With r2SCAN with spin–orbit coupling, we obtain for holes in CaSnSiO5 [C2/c] a max. power factor/τ (T = 300 K) of 15 ×10¹⁰ W/(m K² s), a max. power factor/τ (T = 600 K) of 21 ×10¹⁰ W/(m K² s) and a max. power factor/τ (T = 900 K) of 22 ×10¹⁰ W/(m K² s).
Calculations on conduction-band electrons in La2MgO4 [Cmce] with r2SCAN with spin–orbit coupling yield a max. power factor/τ (T = 300 K) of 4.8 ×10¹⁰ W/(m K² s), a max. power factor/τ (T = 600 K) of 13 ×10¹⁰ W/(m K² s) and a max. power factor/τ (T = 900 K) of 21 ×10¹⁰ W/(m K² s).